Computed values

r²SCAN predicts that Hg4SSe2Te (C2, no. 5) has a density of 7.721 g/cm³, a mean distance to the nearest neighbour of 2.648 Å, a lattice constant a of 8.817 Å, a lattice constant b of 24.78 Å, a lattice constant c of 6.230 Å and a β of the conventional cell of 134.9 °.
DFT-LDA gives Mg2SeS (P-4m2, no. 115) a calculated band gap of 2.60 eV.
GGA-PBEsol gives Ca2RhZnO6 (C2/m, no. 12) a formation energy of -1.78 eV/atom.
rMS-RPBEl gives Cd4Bi3SbO14 (C2/m) (remark: doubtful: it includes the strain energy of another functional's geometry) a formation energy of -0.79 eV/atom.
GGA-PBEsol predicts that CuBSSe (Cc, no. 9) (under 4 GPa pressure) has an electron effective mass of 0.42 m_e.
MACE-MPA-0 (machine-learned potential) gives Ni8CuAu3 (P-6m2, no. 187) (under 6 GPa pressure) a volume of 12.6 Å³/atom.
rev-vdW-DF2 gives InSnTe (R-3m, no. 166) a calculated band gap of 0.00 eV.
PBEsol+DMFT gives Ni2Zn (Immm, no. 71) a largest lasting moment of a d shell in the paramagnet of 0.164 μB, a largest instantaneous moment of a d shell of 0.965 μB and a mass enhancement of the quasiparticles of 1.739.
SG4 gives K2BaSiSe4 (I-42m, no. 121) a formation energy of -1.11 eV/atom.
HSEsol gives ScSi2 (Cmcm) (+4.5% shear strain between [010] and [100]) a calculated band gap of 0.00 eV.
r²SCAN gives CrRuP (Pnma) (at 2.5 GPa) a largest spin moment on one atom of 3.226 μB and a median energy of the optical transitions of 2.016 eV.
PET-MAD-S 1.6 (machine-learned potential) predicts that Ba4Hf3Se10 (I4/mmm, no. 139) has an elastic constant C44 of 19.22 GPa, a Poisson's ratio (Hill average) of 0.290, a longitudinal speed of sound in a polycrystal of 3.865 km/s, a transverse speed of sound in a polycrystal of 2.103 km/s and an elastic Debye temperature of 226.2 K.
HSE gives FePdAl2 (P4/mmm) an elastic Debye temperature of 552.0 K.
rVV10 gives As2SeSBr2 (Pm, no. 6) (remark: without LO-TO splitting) a highest zone-center phonon of 290 cm-1.
PET-OMat-S (machine-learned potential) predicts that Hg2Pt2Ga (C2/c, no. 15) (remark: without LO-TO splitting) has a highest zone-center phonon of 281 cm-1.
Measurements on DyHO2 (P21/m) find an ordered moment of 9.4 μB (monoclinic, for Dy, 4.2 K). HISS gives DyHO2 (P21/m) a largest spin moment on one atom of 4.928 μB.
DFT-LDA predicts that Hf3VCo4 (P4/mmm, no. 123) (remark: doubtful) has a bulk modulus of 204 GPa.
GGA-PBEsol gives In2CS (I-42d) (+4.5% uniaxial strain along [110]) a volume of 20.7 Å³/atom.
PBEsol+SOC predicts that Sn3S2Se2Te2 (P3m1, no. 156) has a density of states within about 0.2 eV of the Fermi level of 0.246 states/eV per atom.
WC predicts that Sc2CrNi9 (P4/mmm) has a magnetic moment of 0.07 μB/atom.
TM predicts that Ti5Ru3 (P4/mmm, no. 123) (under biaxial strain of +2.4% in the (100) plane, other dimensions fixed) has a density of states within about 0.2 eV of the Fermi level of 0.806 states/eV per atom.
r²SCAN predicts that BeSnZnSe3 (P3m1, no. 156) (remark: doubtful: it relaxed to a cell whose proportions differ from the given one's by over 8%) has a hole mass (harmonic mean over directions) of 0.385 m_e.
HSE06+D3(BJ) gives MnPtO4 (C2/m, no. 12) a largest spin moment on one atom of 3.122 μB.
SevenNet-l3i5 (machine-learned potential) gives Ti4CoCu8Al3 (P4/mmm) (at 16 GPa) a volume of 12.4 Å³/atom.
HSE06+D3(BJ) gives C18H12P4 (P-1, no. 2) a calculated band gap of 1.25 eV.
HISS gives GdNiO2 (P4/mmm, no. 123) an elastic constant C13 of 49.74 GPa, an elastic constant C33 of 310.0 GPa, an elastic constant C44 of 32.00 GPa, a largest spin moment on one atom of 6.962 μB, a Poisson's ratio (Hill average) of 0.318 and a longitudinal speed of sound in a polycrystal of 5.589 km/s.
PBEsol+D3(BJ) predicts that MgSnZn2O4 (P2/m, no. 10) (remark: doubtful: it includes the strain energy of another functional's geometry) has a formation energy of -1.54 eV/atom.
GGA-PBEsol gives Li2SiS2Se (Imm2) a volume of 20.2 Å³/atom.
When TiTe2 (P-3m1) is measured, the formation enthalpy is -50.9 kcal/mol, or -0.736 eV/atom. r2SCAN+rVV10 gives titanium ditelluride (P6_3/mmc, no. 194) (remark: doubtful: it includes the strain energy of another functional's geometry) a formation energy of -0.72 eV/atom.
HSE gives La4NbAs2Te (P2/m, no. 10) (at the lattice parameters of La4SbAs2Te) (remark: doubtful: the run may have ended in a false, metastable or unconverged electronic or spin state) a bulk modulus of 50 GPa.
r2SCAN+rVV10 predicts that Cr2TaNbC4 (P2/m) has a density of states within about 0.2 eV of the Fermi level of 0.371 states/eV per atom, a spin polarisation near the Fermi level of 30.68 % and a largest spin moment on one atom of 2.247 μB.
r²SCAN gives Ba2Mo2PO5 (P4/mmm, no. 123) a formation energy of -2.13 eV/atom.